{"compound": "ZrTi4N5", "space_group": "C2/m", "system": "(100) surface, 13.1 Å film", "method": "BLYP", "remark": "doubtful: it includes the strain energy of another functional's geometry", "surface energy [J/m2]": 2.23}
{"compound": "Pt6Si2Ge", "space_group": "P-6", "method": "PET-OMAD-S (machine-learned potential)", "bulk modulus [GPa]": 217}
{"compound": "L10 NiPd", "space_group": "P4/mmm", "method": "MEAM (force field)", "volume [Å³/atom]": 13.1}
{"compound": "PbSiC2", "space_group": "P3m1", "method": "PBEsol", "calculated widest gap near the Fermi level [eV]": 0.219, "calculated gap between filled and empty levels [eV]": 0.219}